- layered hexagonal (held flat) AlN with Zn on 16.7% of the cation sites and Si on 16.7% of the cation sites, clamped to the wurtzite phase's (0001) plane at -3% biaxial strain, one quasi-random Al32Zn8Si8N48 cell: r2SCAN+rVV10 (remark: not checked against measurements) unit-cell edge length a 3.005 Å, lattice parameter c 5.123 Å
- ZnO in the flat-layer P6_3/mmc-type hexagonal structure (planarity imposed), cation sites 12.5% occupied by Ga and 6.25% vacant for charge neutrality, stress-free, one quasi-random Zn39Ga6O48 cell: LDA unit-cell edge length a 3.360 Å, lattice parameter c 4.401 Å
- sphalerite-structure AlN:(Mg,Ge) with 12.5 at.% Mg and 12.5 at.% Ge relative to all cations, stress-free, one quasi-random Al36Mg6Ge6N48 cell: r2SCAN+rVV10 (remark: not checked against measurements) unit-cell edge length a 4.410 Å
- sphalerite-structure GaN:(Sr,Si) with 16.7 at.% Sr and 16.7 at.% Si relative to all cations, stress-free, one quasi-random Ga32Sr8Si8N48 cell: r2SCAN+rVV10 (remark: not checked against measurements) unit-cell edge length a 4.601 Å